Formula, Space group, System, Functional, Remark, Result
Al6C3N2, R-3m, "Pt substituting for Al (next to 1 C and 3 N), 1 in 24", SCAN+rVV10, "doubtful: the moment doesn't fit the electron count, so bands are partly filled on this k-mesh", total magnetization of the cell 0.875 Bohr magnetons; maximum local spin moment 0.406 Bohr magnetons
K2TeI4, I4/mmm, "Se substituting for I, 1 in 16", SCAN, -, total magnetization of the cell 1 Bohr magnetons; maximum local spin moment 0.282 Bohr magnetons
ordered In0.5Ga0.5Se0.5Te0.5, No. 186, "Zn-on-In substitution, 1 in 8", r²SCAN+D3(BJ), "doubtful: the moment doesn't fit the electron count, so bands are partly filled on this k-mesh", total magnetization of the cell 0.556 Bohr magnetons; maximum local spin moment 0.034 Bohr magnetons
MgVO3, Cmcm, "Ga substituting for Mg, 1 in 6", r²SCAN+D3(BJ)-ATM, -, total magnetization of the cell 7 Bohr magnetons; maximum local spin moment 1.412 Bohr magnetons
CrAu8, No. 139, "Pt-on-Au substitution (next to 10 Au and 2 Cr), 1 in 24", r²SCAN+rVV10, doubtful, total magnetization of the cell 13.56 Bohr magnetons
K2H2MnOF5, P21/m, "neutral Mn interstitial, 44-atom cell", PBEsol, not the ground state, total magnetization of the cell 23 Bohr magnetons
GaAl3P3As, Amm2, "neutral Ga-on-As antisite, 32-atom cell", TM, "doubtful: the moment doesn't fit the electron count, so bands are partly filled on this k-mesh", total magnetization of the cell 1.333 Bohr magnetons; maximum local spin moment 0.239 Bohr magnetons
CdI2-type HfSe2, -, "Re-on-Hf substitution, 1 in 18", mBEEF, -, total magnetization of the cell 3 Bohr magnetons; maximum local spin moment 2.266 Bohr magnetons